[r2SCAN with HSE06 band edges] YAB (YAl3(BO3)4) (space group R32), Be on B's site, site 9e at 0.56 0 0.5 (remark: further charges may be stable): zero-phonon line for electron capture in charge state 0 = 5.65 eV, reorganization energy for electron capture by the q = 0 defect = 1.39 eV, mean phonon energy ħω for electron capture at q = 0 = 89 meV, lower bound on the Huang–Rhys factor S for electron capture in charge state 0 = 15.6, classical barrier height Eb for radiationless electron capture at defect charge 0 = 3.27 eV, emission peak energy for radiative electron capture in charge state 0 = 4.26 eV
[r2SCAN with HSE06 band edges] sinoite (Si₂ON₂), Zr incorporated on the Si sublattice: zero-phonon line (ZPL) for hole capture at q = -2 = 5.31 eV, Franck–Condon relaxation energy on hole trapping by the -2 charge state = 2.95 eV, photoluminescence peak energy for radiative recombination of a valence-band hole with the defect in charge state -2 = 2.36 eV, PL FWHM (300 K, hole capture, initial charge -2) = 1.01 eV
[r2SCAN with HSE06 band edges] monoclinic AuAsO₄ (space group C2/c), Cl incorporated on the O sublattice, site 8f at 0.02 0.23 0.07 (remark: further charges may be stable): zero-phonon line (ZPL) for hole capture at q = 0 = 2.23 eV, Franck–Condon relaxation energy on hole trapping by the 0 charge state = 0.82 eV, average phonon energy for hole capture in charge state 0 = 60 meV, lower bound on the Huang–Rhys factor S for hole capture in charge state 0 = 13.7, classical activation barrier to radiationless hole capture at a centre of charge 0 = 0.62 eV, photoluminescence peak energy for radiative recombination of a valence-band hole with the defect in charge state 0 = 1.42 eV
[r2SCAN with HSE06 band edges] wolframite InTaO4 (space group P2/c), interstitial H: zero-phonon line (ZPL) for hole capture at q = 0 = 4.58 eV, Franck–Condon relaxation energy on hole trapping by the 0 charge state = 0.93 eV, average phonon energy for hole capture in charge state 0 = 77 meV, lower bound on the Huang–Rhys factor S for hole capture in charge state 0 = 12.2, classical activation barrier to radiationless hole capture at a centre of charge 0 = 3.56 eV, photoluminescence peak energy for radiative recombination of a valence-band hole with the defect in charge state 0 = 3.64 eV
[r2SCAN+rVV10 with HSE06 band edges] defect chalcopyrite ZnAl₂Te₄, In incorporated on the Zn sublattice (remark: further charges may be stable): zero-phonon line (ZPL) for hole capture at q = -1 = 1.82 eV, Franck–Condon relaxation energy on hole trapping by the -1 charge state = 0.60 eV, average phonon energy for hole capture in charge state -1 = 13 meV, lower bound on the Huang–Rhys factor S for hole capture in charge state -1 = 46.2, classical activation barrier to radiationless hole capture at a centre of charge -1 = 0.62 eV, photoluminescence peak energy for radiative recombination of a valence-band hole with the defect in charge state -1 = 1.22 eV
[r2SCAN+rVV10 with HSE06 band edges] orthorhombic barium indium selenide BaIn₂Se₄ (space group Fddd), vacant Ba site, site 8b at 0.12 0.12 0.62: zero-phonon line for electron capture in charge state -1 = 1.71 eV, reorganization energy for electron capture by the q = -1 defect = 0.38 eV, mean phonon energy ħω for electron capture at q = -1 = 17 meV, lower bound on the Huang–Rhys factor S for electron capture in charge state -1 = 22.7, classical barrier height Eb for radiationless electron capture at defect charge -1 = 1.16 eV, emission peak energy for radiative electron capture in charge state -1 = 1.33 eV
[HSE06 hybrid DFT] rhombohedral gallium aluminum oxide GaAl₇O₁₂ (space group R3̄), N incorporated on the O sublattice, site 18f at 0.0 0.16 0.25: zero-phonon line for electron capture in charge state 0 = 4.63 eV, reorganization energy for electron capture by the q = 0 defect = 1.58 eV, mean phonon energy ħω for electron capture at q = 0 = 77 meV, lower bound on the Huang–Rhys factor S for electron capture in charge state 0 = 20.5, classical barrier height Eb for radiationless electron capture at defect charge 0 = 1.47 eV, emission peak energy for radiative electron capture in charge state 0 = 3.05 eV
[r2SCAN with HSE06 band edges] orthorhombic Li₂Mg₂(SO₄)₃ (space group Pbcn), Zn incorporated on the Li sublattice (remark: further charges may be stable): zero-phonon line (ZPL) for hole capture at q = -1 = 5.20 eV, Franck–Condon relaxation energy on hole trapping by the -1 charge state = 1.68 eV, average phonon energy for hole capture in charge state -1 = 49 meV, lower bound on the Huang–Rhys factor S for hole capture in charge state -1 = 34.2, classical activation barrier to radiationless hole capture at a centre of charge -1 = 1.84 eV, photoluminescence peak energy for radiative recombination of a valence-band hole with the defect in charge state -1 = 3.52 eV